Computed values

zinc-blende Ge0.5Si0.5 (space group F-43m), Pb dopant on a Si site (Pb_Si), ordered structure, neutral charge state / r²SCAN / displacement of Pb from the lattice site 0.01 Å